orthorhombic IrSi by r²SCAN => d_max from Si to its first coordination shell 2.709 Å